formula; case; theory; result
second transition state in the aqueous cleavage of the Zr-N bond of ZrF3-NHZr(OH)3 (a cluster model of the oxidised surface of a nitride of Zr) by HF2⁻; "3 further explicit waters, etchant at 1 mol/L, a path on which the metal first binds the new group; at this point: Zr-F forms"; B3LYP-D4/C-PCM; "d(Zr–N) for the bond to the leaving group 2.240 Å; imag. freq. (abs. value) 119 cm^-1; bond-forming Zr–F distance 3.034 Å; ∠(incoming group···central atom–leaving group) 63 deg"
transition state of the gas-phase ligand exchange Zr(N(CH3)2)4 + BH3 → ZrH(N(CH3)2)3 + BH2N(CH3)2; 2-step reaction in the singlet state, step 2; ωB97X-D3(BJ); "r(Zr–N) of the scissile bond 3.69 Å; Mayer bond order of the Zr–N bond broken in the reaction 0.00; r(B–H) of the scissile bond 2.02 Å; Mayer bond order of the B–H bond broken in the reaction 0.16; separation of the zirconium and hydrogen atoms between which the reaction forms a bond 1.90 Å; MBO(Zr–H) for the bond formed during the reaction 0.81"